[r²SCAN+D3(BJ)-ATM] WMo3Se8 in P-6m2, Sb substituting for W, 1 in 4: total magnetization of the cell = 1 μ_B, maximum site-projected spin moment = 0.215 μ_B
[r²SCAN+SOC] tetragonal SrRhPdP2 in I-4m2: average DOS within approximately ±0.4 eV of the Fermi level = 0.566 states/eV per atom
[DFT (PBEsol)] tetragonal Zr2NbIn in P4/mmm: lowest zone-center optical phonon frequency (negative if imaginary) = 131.9 cm^-1
[hybrid DFT (HSE06)] orthorhombic CuMn2Ge2 in Pmma, neutral carbon interstitial (C(i)), 30-atom simulation cell, with respect to the elemental phases (remark: doubtful: it includes the strain energy of another functional's geometry): formation enthalpy = 2.41 eV